{"formula": "amorphous HfO2 with 6.7 OH/nm²", "case": "reaction O-H* + Hf(OtBu)4 → O-Hf(OtBu)3* + tBuOH (Hf(OtBu)4 = tetrakis(tert-butoxo)hafnium) at a full inhibitor layer of trimethoxy(propyl)silane (bound by Si(nPr)(OMe)3 + H* → SiC5H13O2* + CH4O; 2.5 per nm²), less one molecule per cell,, supercell area 1.19 nm², p_gas = 10 Pa", "xc": "transition-state theory on rev-vdW-DF2//r2SCAN+rVV10", "remark": "not checked against measurements; crowded by its periodic images; from a constrained structure, not a true saddle; one patch of a glass that a learned potential made; the top may be a constrained point on the way into the layer; with estimated vibrations", "Arrhenius activation energy referenced to the adsorbed state at 250 °C [eV]": 1.24, "log10 of the rate constant from the adsorbed state in s⁻¹ at 250 °C": -3.2}
{"formula": "amorphous SiO2 with 4.1 OH/nm²", "case": "reaction O-H* + MoOF4 → O-MoOF3* + HF at a full inhibitor layer of (dimethylamino)trimethylsilane (bound by SiMe3(NMe2) + H* → SiC3H9* + C2H7N; 2.8 per nm²), less one molecule per cell,, supercell area 1.45 nm², p_gas = 10 Pa", "xc": "transition-state theory on ωB97M-V//r2SCAN+rVV10", "remark": "not checked against measurements; one patch of a glass that a learned potential made; the slab has a lower form; with estimated vibrations", "Arrhenius activation energy referenced to the adsorbed state at 400 °C [eV]": 1.08, "log10 of the rate constant from the adsorbed state in s⁻¹ at 400 °C": 5.2, "decadic logarithm of the reverse reaction rate constant, k in s⁻¹, at 400 °C": 7.7, "Ea for desorption of the gaseous product (Arrhenius, 400 °C) [eV]": 0.61, "log10 of the first-order rate constant for desorption of the gaseous product in s⁻¹ at 400 °C": 10.6, "log10 of the reaction probability per surface collision at 400 °C": -6.0}
{"formula": "bare Cu(111)", "case": "reaction BuCCH → C6H9* + H* (by C-H scission; BuCCH = 1-hexyne), 0.88 nm² cell, gas at 10 Pa", "xc": "transition-state theory on optB88-vdW//r2SCAN+rVV10", "remark": "r2SCAN+rVV10 missed its lab check on sticking probabilities", "Arrhenius activation energy referenced to the adsorbed state at 250 °C [eV]": 1.48, "log10 of the rate constant from the adsorbed state in s⁻¹ at 250 °C": 0.0, "decadic logarithm of the reverse reaction rate constant, k in s⁻¹, at 250 °C": 2.7, "log10 of the reaction probability per surface collision at 250 °C": -5.0}
{"formula": "Cu native-oxide surrogate, Cu2O(100) with 5.6 bridging OH per square nanometer", "case": "reaction O-H* + HfCp2Cl2 → O-Hf(C5H5)2Cl* + HCl (HfCp2Cl2 = dichlorobis(cyclopentadienyl)hafnium), supercell area 1.43 nm², p_gas = 10 Pa", "xc": "transition-state theory on optB88-vdW//r2SCAN+rVV10", "remark": "r2SCAN+rVV10 missed its lab check on sticking probabilities", "Arrhenius activation energy referenced to the adsorbed state at 250 °C [eV]": 0.49, "log10 of the rate constant from the adsorbed state in s⁻¹ at 250 °C": 8.1, "decadic logarithm of the reverse reaction rate constant, k in s⁻¹, at 250 °C": 10.8, "log10 of the reaction probability per surface collision at 250 °C": -0.3}
{"formula": "amorphous Ta2O5 with 4.7 OH/nm²", "case": "reaction [C6H5N]H* + Ru(EtCp)2 → [C6H5N]Ru(EtCp)* + EtCpH (Ru(EtCp)2 = bis(ethylcyclopentadienyl)ruthenium) at a full inhibitor layer of aniline (bound by aniline + OH* → C6H6N* + H2O; 3.9 per nm²), supercell area 1.27 nm², p_gas = 10 Pa", "xc": "transition-state theory on r2SCAN+rVV10", "remark": "not checked against measurements; a higher saddle may lie on the way; a spectator ligand has slipped on or left its metal; an unconfirmed saddle; one patch of a glass that a learned potential made; the slab has a lower form; with estimated vibrations", "Arrhenius activation energy referenced to the adsorbed state at 250 °C [eV]": 3.73, "log₁₀ of the Arrhenius prefactor for the surface reaction starting from the adsorbed state, in s⁻¹, at 250 °C": 12.0, "log10 of the rate constant from the adsorbed state in s⁻¹ at 250 °C": -23.9, "decadic logarithm of the reverse reaction rate constant, k in s⁻¹, at 250 °C": 7.3, "log10 of the reaction probability per surface collision at 250 °C": -36.4}
{"formula": "bare Mo(110)", "case": "reaction MoOF4 → MoF4* + O* at a full inhibitor layer of butanethiol (bound by BuSH → C4H9S* + ½ H2; 5.9 per nm²), less one molecule per cell,, 1.54 nm² cell, gas at 10 Pa", "xc": "transition-state theory on r2SCAN+rVV10", "remark": "not checked against measurements; from a constrained structure, not a true saddle; the adsorbed precursor is ionized, so this holds only at about one per cell; the inhibitors move aside, over an unknown barrier; the rate leaves out the wait in a deeper state, so may be far too fast; the top may be a constrained point on the way into the layer; with estimated vibrations", "Arrhenius activation energy referenced to the adsorbed state at 400 °C [eV]": 0.36, "log₁₀ of the Arrhenius prefactor for the surface reaction starting from the adsorbed state, in s⁻¹, at 400 °C": 12.2, "log10 of the rate constant from the adsorbed state in s⁻¹ at 400 °C": 9.4}
{"formula": "amorphous Si2N2O slab bearing NH2 (1.7 nm⁻²), OH (3.4 nm⁻²) and NH (3.4 nm⁻²)", "case": "reaction O-H* + SiCl4 → O-SiCl3* + HCl, supercell area 1.18 nm², p_gas = 10 Pa", "xc": "transition-state theory on HSE06-D3(BJ)//r2SCAN+rVV10", "remark": "r2SCAN+rVV10 missed its lab check on sticking probabilities; its edge-sharing tetrahedra may be unusually reactive; one patch of a glass that a learned potential made; the slab has a lower form; with estimated vibrations", "Arrhenius activation energy referenced to the adsorbed state at 250 °C [eV]": 0.45, "log10 of the rate constant from the adsorbed state in s⁻¹ at 250 °C": 6.8, "decadic logarithm of the reverse reaction rate constant, k in s⁻¹, at 250 °C": 6.0, "log10 of the reaction probability per surface collision at 250 °C": -4.6}
{"formula": "amorphous Si3N4 surface with 4.3 NH2 nm⁻² and 4.3 NH nm⁻²", "case": "reaction N-H* + SiMe3(NHSiMe3) → N-SiMe3* + SiMe3(NH2) (SiMe3(NHSiMe3) = hexamethyldisilazane), supercell area 1.16 nm², p_gas = 10 Pa", "xc": "transition-state theory on ωB97M-V//r2SCAN+rVV10", "remark": "r2SCAN+rVV10 missed its lab check on sticking probabilities; its edge-sharing tetrahedra may be unusually reactive; one patch of a glass that a learned potential made; the slab has a lower form", "Arrhenius activation energy referenced to the adsorbed state at 250 °C [eV]": 1.77, "log10 of the rate constant from the adsorbed state in s⁻¹ at 250 °C": -5.0, "decadic logarithm of the reverse reaction rate constant, k in s⁻¹, at 250 °C": -6.7, "log10 of the reaction probability per surface collision at 250 °C": -15.6}